Calculated properties

bare monoclinic HfO2(-111), C atom (in C2H6N; bonded to 3 H and N; one of 2 alike) of the adsorbed product of the step SiH(NMe2)3 → SiH(NMe2)2* + NMe2*, coverage 0.76 per nm² by r2SCAN ΔSCF on r2SCAN+rVV10 geometries (remark: its lab check passed, but had no case like this; the product may have lower forms) → C 1s core-level binding energy (CLBE, from the surface's pre-adsorption vacuum level, aligned to one measured peak) 290.03 eV
hydroxylated α-Al₂O₃(0001) surface with 15.3 bridging OH groups per nm², surface O atom (bonded to 2 Al, and to V of the adsorbate; accepting an H bond from O; 0.1 Å above the adsorbate-free surface's top heavy atom) beside the adsorbed product of the step O-H* + VO(OiPr)3 → O-VO(OiPr)2* + iPrOH, adsorption density 0.73 nm⁻² by r2SCAN+rVV10 (remark: the product may have lower forms) → minimum bond distance r_min(O–Al) 1.87 Å, maximum bond distance r_max(O–Al) 2.07 Å, O(surface)-V(adsorbate) bond distance 1.74 Å, H···A distance as acceptor A in O–H···A 2.25 Å